Computed values

r²SCAN predicts that orthorhombic GdAuZn2 [Cmcm] has a Zn 3d orbital occupancy per atom of 10 and a centre of gravity of the occupied Zn 3d states with respect to the Fermi energy of -7.39 eV.

r²SCAN+rVV10 predicts that Y6CoTe5 [C2/m] has an Y 4d orbital occupancy per atom of 2.1, a centre of gravity of the occupied Y 4d states with respect to the Fermi energy of -2.64 eV, a Co 3d orbital occupancy per atom of 7.8, a centre of gravity of the occupied Co 3d states with respect to the Fermi energy of -1.84 eV, a Te 5s orbital occupancy per atom of 1.7 and a centre of gravity of the occupied Te 5s states with respect to the Fermi energy of -12.28 eV.

r²SCAN+rVV10 predicts that monoclinic AmO2(IO3)2 [P21/c] has an Am 6d orbital occupancy per atom of 1.5, an americium 6d band centre (filled states only, valence band top at zero) of -3.42 eV, an Am 5f orbital occupancy per atom of 5.9, an americium 5f band centre (filled states only, valence band top at zero) of -1.40 eV, an I 5p orbital occupancy per atom of 2.2 and an iodine 5p band centre (filled states only, valence band top at zero) of -4.84 eV.

r²SCAN+rVV10 gives monoclinic AsIF3 [Pc] a F 2p orbital occupancy per atom of 5.5 and a centre of gravity of the occupied F 2p states with respect to the Fermi energy of -5.12 eV.

r²SCAN+rVV10 predicts that orthorhombic C6H13ClN2 [Cmc21] has a C 2p orbital occupancy per atom of 2.9, a carbon 2p band centre (filled states only, valence band top at zero) of -5.41 eV, a H 1s orbital occupancy per atom of 0.7, a hydrogen 1s band centre (filled states only, valence band top at zero) of -5.70 eV, a N 2p orbital occupancy per atom of 3.5 and a nitrogen 2p band centre (filled states only, valence band top at zero) of -5.82 eV.

r²SCAN gives trigonal SrLaPt2As2 [P-3m1] a La 5d orbital occupancy per atom of 1.9, a centre of gravity of the occupied La 5d states with respect to the Fermi energy of -2.91 eV, a La 4f orbital occupancy per atom of 0.2, a centre of gravity of the occupied La 4f states with respect to the Fermi energy of -1.85 eV, a Pt 5d orbital occupancy per atom of 9.1 and a centre of gravity of the occupied Pt 5d states with respect to the Fermi energy of -3.13 eV.

r²SCAN predicts that Sc3FeGe3 [C2/m] has a Sc 3d orbital occupancy per atom of 1.9, a centre of gravity of the occupied Sc 3d states with respect to the Fermi energy of -1.77 eV, a Fe 3d orbital occupancy per atom of 6.8, a centre of gravity of the occupied Fe 3d states with respect to the Fermi energy of -2.33 eV, a Ge 4s orbital occupancy per atom of 1.4 and a centre of gravity of the occupied Ge 4s states with respect to the Fermi energy of -9.00 eV.

r²SCAN predicts that hexagonal Ba4SrIn5Sn [P-6m2] has a Ba 5p orbital occupancy per atom of 6.0, a centre of gravity of the occupied Ba 5p states with respect to the Fermi energy of -14.33 eV, an In 5s orbital occupancy per atom of 1.3, a centre of gravity of the occupied In 5s states with respect to the Fermi energy of -5.25 eV, an In 5p orbital occupancy per atom of 2.6 and a centre of gravity of the occupied In 5p states with respect to the Fermi energy of -2.16 eV.

r²SCAN predicts that Fr3YbF6 [R-3m] has an Yb 5d orbital occupancy per atom of 1.1, an ytterbium 5d band centre (filled states only, valence band top at zero) of -3.63 eV, an Yb 4f orbital occupancy per atom of 13, an ytterbium 4f band centre (filled states only, valence band top at zero) of -1.08 eV, a F 2p orbital occupancy per atom of 5.7 and a fluorine 2p band centre (filled states only, valence band top at zero) of -2.82 eV.

r²SCAN+rVV10 gives monoclinic Ca(NH2SO3)2·4H2O [C2/c] a N 2p orbital occupancy per atom of 4.3, a nitrogen 2p band centre (filled states only, valence band top at zero) of -4.23 eV, a H 1s orbital occupancy per atom of 0.4, a hydrogen 1s band centre (filled states only, valence band top at zero) of -7.15 eV, a S 3p orbital occupancy per atom of 1.3 and a sulfur 3p band centre (filled states only, valence band top at zero) of -6.64 eV.

r²SCAN+rVV10 gives monoclinic C8H15Cl3N2O4 [P21] a N 2p orbital occupancy per atom of 4.0, a nitrogen 2p band centre (filled states only, valence band top at zero) of -6.83 eV, a Cl 3p orbital occupancy per atom of 5.0 and a chlorine 3p band centre (filled states only, valence band top at zero) of -2.57 eV.

r²SCAN+rVV10 gives KAgScTe3 [P21/m] a Te 5s orbital occupancy per atom of 1.8, a centre of gravity of the occupied Te 5s states with respect to the Fermi energy of -10.45 eV, a Te 5p orbital occupancy per atom of 4.7 and a centre of gravity of the occupied Te 5p states with respect to the Fermi energy of -1.83 eV.

r²SCAN predicts that hexagonal Y3Mg3Cu2Ga [P-62m] has a Ga 4p orbital occupancy per atom of 3.4 and a centre of gravity of the occupied Ga 4p states with respect to the Fermi energy of -2.14 eV.

r²SCAN predicts that Ba2AgAu3In4 [P-4m2] has an In 5s orbital occupancy per atom of 1.5, a centre of gravity of the occupied In 5s states with respect to the Fermi energy of -5.39 eV, an In 5p orbital occupancy per atom of 2.4 and a centre of gravity of the occupied In 5p states with respect to the Fermi energy of -2.50 eV.

r²SCAN predicts that hexagonal Am(OH)3 [P63/m] has a H 1s orbital occupancy per atom of 0.3 and a hydrogen 1s band centre (filled states only, valence band top at zero) of -7.22 eV.

r²SCAN gives orthorhombic CsRbAgF4 [Cmcm] a Cs 5p orbital occupancy per atom of 5.9, a centre of gravity of the occupied Cs 5p states with respect to the Fermi energy of -6.97 eV, a Rb 4p orbital occupancy per atom of 6.0, a centre of gravity of the occupied Rb 4p states with respect to the Fermi energy of -9.68 eV, an Ag 4d orbital occupancy per atom of 9.3 and a centre of gravity of the occupied Ag 4d states with respect to the Fermi energy of -3.02 eV.